Calculated properties

With r2SCAN+rVV10, we obtain for the reaction HfCpCl3 → Hf(C5H5)Cl2* + Cl* (HfCpCl3 = trichloro(cyclopentadienyl)hafnium) at a full inhibitor layer of acetylacetone (enol) (bound by Hacac → C5H7O2* + ½ H2; 2.7 per nm²), less one molecule per cell, on clean W(110) (1.48 nm² surface unit cell) a Bader net atomic charge of the reacting Hf at the saddle point of 1.81 e and a Bader net atomic charge of the reacting Cl at the saddle point of -0.67 e.
With r2SCAN+rVV10, we obtain for the ligand transfer F* + SiCl4 → Cl* + SiFCl3, which hands Cl to a top Hf atom (originally bonded to 6 F) on HfF₄ (100) (surface unit cell of 1.52 nm²) a QTAIM charge of the reacting Hf atom in the transition state of 2.90 e, a QTAIM charge of the reacting F atom in the transition state of -0.81 e, a QTAIM charge of the reacting Si atom in the transition state of 3.01 e and a QTAIM charge of the reacting Cl atom in the transition state of -0.66 e.
Calculations on the reaction butanal → butanal* (bound by its C and its O) on amorphous HfO₂ with 6.7×10¹⁴ OH/cm² (1.19 nm² surface unit cell) with r2SCAN+rVV10 (remark: one patch of a glass that a learned potential made) yield a Bader net atomic charge of the reacting Hf at the saddle point of 2.73 e and a Bader net atomic charge of the reacting C at the saddle point of 1.00 e.
Calculations on the reaction O-HfI3* + H2O + H2O → O-HfI2(OH)* + HI + H2O (co-reactant's ligand exchange; following O-H* + HfI4 → O-HfI3* + HI; the grafted Hf is bonded to one O and one OH of the surface) on hydroxylated α-cristobalite SiO₂(101) with 4.9 single silanols per nm² (surface cell area 1.63 nm²) with r2SCAN+rVV10 (remark: the saddle covers only part of the step; the saddle may be that of another motion) yield a Bader net atomic charge on the reacting Hf atom, transition state of 2.46 e and a Bader net atomic charge on the reacting I atom, transition state of -0.69 e.
Calculations on the reaction N-H* + Hf(NMe2)4 → N-Hf(NMe2)3* + HNMe2 (Hf(NMe2)4 = tetrakis(dimethylamido)hafnium) at a full inhibitor layer of methanesulfonic acid (bound by MeSO3H + NH2* → CH3SO3* + NH3; 3.4 per nm²), less one molecule per cell, on amorphous Si3N4 with 4.3 NH2 and 4.3 NH per nm² (1.16 nm² cell) with r2SCAN+rVV10 (remark: one patch of a glass that a learned potential made; the slab has a lower form) yield a Bader net atomic charge of the reacting Hf at the saddle point of 2.47 e.
With r2SCAN+rVV10, we obtain for the reaction HfCl4 → HfCl3* + Cl* at a full inhibitor layer of pyridine (bound by pyridine → pyridine*; 2.5 per nm²) on clean Ru(0001) (1.57 nm² surface unit cell) (remark: the inhibitors move aside, over an unknown barrier) a Bader net atomic charge of the reacting Hf at the saddle point of 2.29 e and a Bader net atomic charge of the reacting Cl at the saddle point of -0.61 e.
With r2SCAN+rVV10, we obtain for the reaction HfCpCl3 → Hf(C5H5)Cl2* + Cl* (HfCpCl3 = trichloro(cyclopentadienyl)hafnium) on clean Pt(111) (1.07 nm² surface unit cell) (remark: its electronic state is in doubt) a Bader net atomic charge of the reacting Hf at the saddle point of 2.20 e and a Bader net atomic charge of the reacting Cl at the saddle point of -0.45 e.